compound & system & functional & remark & result \\
\hline
bare Cu(111) & reaction Ru(EtCp)2 → C14H17Ru* + H* (by C-H scission; Ru(EtCp)2 = bis(ethylcyclopentadienyl)ruthenium) at a full inhibitor layer of butanoic acid (bound by nPrCOOH → C4H7O2* + ½ H2; 6.1 per nm²), 1.48 nm² cell, gas at 10 Pa & transition-state theory on optB88-vdW//r2SCAN+rVV10 & not checked against measurements; a surface atom is drawn up, over an unknown barrier; from a constrained structure, not a true saddle; with estimated vibrations & Arrhenius activation energy for reaction from the adsorbed state (250 °C) 3.73 eV; log k (base 10, k in s⁻¹) for the surface reaction from the adsorbed state at 250 °C -22.1; log10 of the reaction probability at 250 °C -35.0 \\
OH-terminated monoclinic HfO2(-111) (2.3 terminal and 2.3 bridging OH nm⁻²) & reaction Ru(dmbd)(CO)3 → Ru(dmbd)(CO)2* + CO (Ru(dmbd)(CO)3 = tricarbonyl(2,3-dimethylbutadiene)ruthenium), 1.31 nm² cell, gas at 10 Pa & transition-state theory on r2SCAN+rVV10 & this method missed its lab check on sticking probabilities; with estimated vibrations & Arrhenius activation energy for reaction from the adsorbed state (250 °C) 1.53 eV; log10 of the pre-exponential factor for the reaction from the adsorbed state in s⁻¹ at 250 °C 13.6; log k (base 10, k in s⁻¹) for the surface reaction from the adsorbed state at 250 °C -1.1; log10 of the reverse rate constant in s⁻¹ at 250 °C 4.3; log10 of the reaction probability at 250 °C -10.2 \\
bare ruthenium(0001) & reaction C3H7O* + H2O → iPrOH + OH* at a full inhibitor layer of isopropanol (bound by iPrOH → C3H7O* + ½ H2; 3.8 per nm²), 1.57 nm² cell, gas at 10 Pa & transition-state theory on r2SCAN+rVV10 & this method missed its lab check on layers' densities and losses; a lower path may exist; a structure isn't fully relaxed; includes a rearrangement of the surface & Arrhenius activation energy for reaction from the adsorbed state (250 °C) 0.58 eV; log10 of the pre-exponential factor for the reaction from the adsorbed state in s⁻¹ at 250 °C 13.2; log k (base 10, k in s⁻¹) for the surface reaction from the adsorbed state at 250 °C 7.6 \\
clean TiN(100) & reaction [C4H9S]* + AlH3(NMe3) → H* + [C4H9S]AlH2(NMe3) (AlH3(NMe3) = trihydrido(trimethylamine)aluminium) at a full inhibitor layer of butanethiol (bound by BuSH → C4H9S* + ½ H2; 5.6 per nm²), 1.78 nm² cell, gas at 10 Pa & transition-state theory on optB88-vdW//r2SCAN+rVV10 & not checked against measurements; a higher saddle may lie on the way; from a constrained structure, not a true saddle; the reference layer relaxed to a lower form; the top is only an upper limit; the top may be a constrained point on the way into the layer; with estimated vibrations & Arrhenius activation energy for reaction from the adsorbed state (250 °C) 2.04 eV; log k (base 10, k in s⁻¹) for the surface reaction from the adsorbed state at 250 °C -7.2; log10 of the reaction probability at 250 °C -20.9 \\
amorphous SiO2 with 4.1 OH per nm² & reaction O-H* + MoO2Cl2 → O-MoO2Cl* + HCl at a full inhibitor layer of phenol (bound by phenol + OH* → C6H5O* + H2O; 4.1 per nm²), less one molecule per cell,, 1.45 nm² cell, gas at 10 Pa & transition-state theory on rev-vdW-DF2//r2SCAN+rVV10 & not checked against measurements; one patch of a glass that a learned potential made; the slab has a lower form; with estimated vibrations & Arrhenius activation energy for reaction from the adsorbed state (400 °C) 1.42 eV; log k (base 10, k in s⁻¹) for the surface reaction from the adsorbed state at 400 °C 1.0; log10 of the reverse rate constant in s⁻¹ at 400 °C 11.8; log10 of the reaction probability at 400 °C -13.3 \\
bare tungsten(110) & reaction Mo(PhEt)2 → C16H19Mo* + H* (by C-H scission; Mo(PhEt)2 = bis(ethylbenzene)molybdenum) at a full inhibitor layer of butanethiol (bound by BuSH → C4H9S* + ½ H2; 6.1 per nm²), less one molecule per cell,, 1.48 nm² cell, gas at 10 Pa & transition-state theory on r2SCAN+rVV10 & not checked against measurements; an unconfirmed saddle; the reference layer relaxed to a lower form; with estimated vibrations & Arrhenius activation energy for reaction from the adsorbed state (250 °C) 1.27 eV; log10 of the pre-exponential factor for the reaction from the adsorbed state in s⁻¹ at 250 °C 11.6; log k (base 10, k in s⁻¹) for the surface reaction from the adsorbed state at 250 °C -0.6; log10 of the reverse rate constant in s⁻¹ at 250 °C 10.0 \\
amorphous Al2O3 with 7.2 OH per nm², carrying the product of O-H* + Ru(EtCp)(NC4H4) → O-Ru(EtCp)* + pyrrole & reaction Ru(EtCp)* + H2 → RuH(EtCp)* + H* (with that H on an atom that held the fragment), 1.11 nm² cell, gas at 10 Pa & transition-state theory on rev-vdW-DF2//r2SCAN+rVV10 & not checked against measurements; one patch of a glass that a learned potential made; the precursor's own reaction is doubtful; the reference surface relaxed to a lower form; the slab has a lower form & Arrhenius activation energy for reaction from the adsorbed state (250 °C) 0.91 eV; log k (base 10, k in s⁻¹) for the surface reaction from the adsorbed state at 250 °C 4.3; log10 of the site-normalized forward reaction rate in s⁻¹ at 250 °C, treating the reaction as irreversible -5.4 \\